GaSb (gallium antimonide) (space group P3m1), neutral vacancy on the antimony sublattice, 36-atom host supercell, Sb-rich regime; r²SCAN (remark: doubtful: it includes the strain energy of another functional's geometry); defect formation enthalpy ΔH$_f$ 3.04 eV
Al$_2$SrSi$_2$ (space group P$\bar{3}$m1), neutral aluminum on the silicon site, 30 atoms per supercell, pure elements as reference; PBE+D3(BJ) (remark: doubtful: it includes the strain energy of another functional's geometry); defect formation enthalpy ΔH$_f$ 1.23 eV
SnGeO$_2$ (space group P4/nmm), neutral germanium on the tin site, in-plane strain: -0.75% biaxial, plane: (001), cell size: 32 atoms, μ$_i$ = μ$_i$(pure element); rev-vdW-DF2; defect formation enthalpy ΔH$_f$ 0.38 eV
3R-WS2 (space group R3m), neutral S interstitial, 36-atom cell, W-rich; PET-OMat-S (machine-learned potential) (remark: doubtful: it includes the strain energy of another functional's geometry); defect formation enthalpy ΔH$_f$ 5.88 eV
B2 ZnTi (space group Pm$\bar{3}$m), neutral titanium on the zinc site, 32-atom host supercell, Zn-rich regime; MACE-MPA-0 (machine-learned potential); defect formation enthalpy ΔH$_f$ 0.96 eV
Fe9CoPt2 (space group P2/m), neutral Fe vacancy (site 6 of 6), 24-atom cell, from the pure elements; PBEsol; defect formation enthalpy ΔH$_f$ 1.88 eV
InN (indium nitride) (space group F$\bar{4}$3m), neutral indium self-interstitial, 32-atom host supercell, N-rich regime; PET-OMat-S+D3(BJ) (machine-learned potential); defect formation enthalpy ΔH$_f$ 6.07 eV
SnSi$_3$ (space group R$\bar{3}$m), neutral tin self-interstitial, 32-atom host supercell, Sn-rich regime; PBEsol; defect formation enthalpy ΔH$_f$ 2.72 eV
MoNbC$_2$ (space group Pmm2), neutral vacancy on the molybdenum sublattice, 32 atoms per supercell, pure elements as reference; r²SCAN; defect formation enthalpy ΔH$_f$ 4.79 eV
CrO$_3$ (chromium trioxide) (space group Ama2), neutral vacancy on the oxygen sublattice (site 2 of 3), 32-atom host supercell, O-rich regime; r2SCAN+rVV10 (remark: doubtful); defect formation enthalpy ΔH$_f$ 1.03 eV
rock-salt niobium carbide, neutral vacancy on the niobium sublattice, 32-atom host supercell, Nb-rich regime; PBEsol; defect formation enthalpy ΔH$_f$ 5.24 eV
Zn$_{13}$Sr (space group Fm$\bar{3}$c), neutral zinc self-interstitial, 28-atom host supercell, Sr-rich regime; PBE (remark: doubtful: it includes the strain energy of another functional's geometry); defect formation enthalpy ΔH$_f$ 3.86 eV
Sn$_2$AuIrZr$_2$ (space group R3m), neutral vacancy on the gold sublattice, 24 atoms per supercell, pure elements as reference; SevenNet-0 (machine-learned potential); defect formation enthalpy ΔH$_f$ 1.36 eV
SnGeSi (space group P3m1), neutral Ge vacancy (next to 4 Sn), 24-atom cell, from the pure elements; r²SCAN; defect formation enthalpy ΔH$_f$ 1.75 eV
AlScSb$_2$ (space group R3m), neutral vacancy on the aluminum sublattice, 28 atoms per supercell, pure elements as reference; r²SCAN (remark: doubtful: it includes the strain energy of another functional's geometry); defect formation enthalpy ΔH$_f$ 3.18 eV
HfTiCN (space group R3m), neutral oxygen interstitial, 28 atoms per supercell, pure elements as reference; WC (remark: doubtful: it includes the strain energy of another functional's geometry); defect formation enthalpy ΔH$_f$ 0.48 eV